[LDA] ZrAu2Al in Fm-3m, (110) surface plane, 9.3 Å thick (remark: doubtful: it includes the strain energy of another functional's geometry): specific surface energy = 1.6 J/m2
[r2SCAN+rVV10] Ba3LaTi4O12 in P4/mmm: electronic density of states near the Fermi level (within about 0.4 eV) = 0.196 states/eV per atom
[r2SCAN+D3(BJ)-ATM+SOC] Ti3TaGe2Si6 in C222, neutral Ti vacancy (next to 4 Ge and 6 Si), 48-atom cell: electronic density of states near the Fermi level (within about 0.4 eV) = 0.284 states/eV per atom
[HSE06] La2Zn6Ge3 in P-62m, Ga-on-Zn substitution (GaZn) (7-fold site), 1/18 substitution: substitution energy = 0.5 eV
[r2SCAN] Cr5Mn in C2/m: computed electronic band gap = 0.0 eV
[HSE06] Cd2Hf2Pt3 in Cm: electronic density of states near the Fermi level (within about 0.4 eV) = 0.333 states/eV per atom
[r2SCAN+SOC] Ga2Sn2Bi in P4/mbm: atomic volume = 25 Å³ per atom
[r2SCAN] Na4TcO5 in I4, neutral Na vacancy, 30-atom cell: electronic density of states near the Fermi level (within about 0.4 eV) = 0.407 states/eV per atom
[PBEsol] LaCuNiGe2 in I-4m2: ΔH_f = -0.7 eV/atom
[HISS] ScCuOS in P4/nmm, (100) surface plane, 7.2 Å thick (remark: doubtful: the cells may differ in a second way, such as a distortion that only some of them made, so their differences needn't come from the stated change): computed smallest direct gap = 2.987 eV
[PET-OMat-S (machine-learned potential)] aluminium orthovanadate in Cmcm, (110) surface plane, 4.5 Å thick: specific surface energy = 0.5 J/m2
[PET-MAD-S 1.6 (machine-learned potential)] CdHgZn2Te3Se in Pm: v_t (polycrystal) = 1.685 km s⁻¹, elastic-constant Debye temperature T_D = 180.3 K
[r2SCAN+SOC] Ga3Al3N5As in P3m1, neutral Al vacancy (site 3 of 3), 48-atom cell: electronic density of states near the Fermi level (within about 0.4 eV) = 0.070 states/eV per atom
[r2SCAN] NiAs-type AlAs in P63/mmc, Re substituting for Al, 1 in 36 (remark: doubtful): substitution energy = 1.7 eV
[r2SCAN] Sc6AsP2Sb3 in C2/m, neutral O interstitial, 36-atom cell, from the pure elements: formation enthalpy = -1.8 eV
[SevenNet-l3i5 (machine-learned potential)] Mg2Sc3Pd4 in P-3m1: elastic constant C44 = 13.85 GPa, Voigt-Reuss-Hill Poisson ratio ν_VRH = 0.414, polycrystalline P-wave velocity = 3.907 km s⁻¹, v_t (polycrystal) = 1.497 km s⁻¹, elastic-constant Debye temperature T_D = 192.6 K
[MGGAC] γ-Y2Si2O7 in P21/c, Cd substituting for Y, 1 in 8: total spin moment m_s of the cell = 1.009 μB, largest on-site spin moment = 0.179 μB
[PBEsol] VIr3 in P63/mmc: electronic density of states near the Fermi level (within about 0.2 eV) = 0.397 states/eV per atom
[HSE06] Zn2CdTe3 in Cmc21, (100) surface, 13.1 Å film: E_vac − E_VBM = 5.9 eV
[PBEsol] LaSc5Rh4 in P4/mmm, (110) surface, 9.1 Å film: electronic density of states near the Fermi level (within about 0.2 eV) = 0.815 states/eV per atom
[LDA (VWN)] TaSi in P213, (001) surface plane, 5.0 Å thick: electronic density of states near the Fermi level (within about 0.2 eV) = 0.669 states/eV per atom
[PBEsol] Zn3SeTe2 in Cc, (010) surface, 12.6 Å film: EA = 3.7 eV
[HSE03] Cs2VF4 in I4/mmm, (100) surface plane, 6.3 Å thick (remark: not the ground state; doubtful: it includes the strain energy of another functional's geometry): specific surface energy = 0.4 J/m2
[rVV10] LiSrP in P63/mmc, (11-20) surface plane, 8.7 Å thick: E_vac − E_VBM = 3.5 eV
[PBEsol] CaRuO4 in I41/amd, Os-on-Ru substitution (OsRu), 1/8 substitution (remark: doubtful: two programs disagree under PBEsol): substitution energy = -0.2 eV
[r2SCAN] VPd2, (100) film, about 12 Å thick: vacuum work function = 4.3 eV
[HISS] MnCoGe in P63/mmc, (10-10) surface plane, 13.9 Å thick (remark: doubtful: it includes the strain energy of another functional's geometry): specific surface energy = 1.3 J/m2
[SCAN] LaGa2Al2 in I4/mmm: electronic density of states near the Fermi level (within about 0.4 eV) = 0.416 states/eV per atom
[r2SCAN+rVV10] Cr5MnSi2 in P-4m2: electronic density of states near the Fermi level (within about 0.4 eV) = 0.711 states/eV per atom
[PBEsol] ScZr2Au6 in C2/m: bulk modulus B = 154 GPa
[LDA] Sn3PtS5Se3 in Pm, Te substituting for S (site 1 of 5), 1 in 10 (remark: doubtful: it includes the strain energy of another functional's geometry): substitution energy = 1.0 eV
[HSE06] iridium(IV) fluoride in Fdd2, (100) surface plane, 9.4 Å thick: net magnetization = 0.4 μB/atom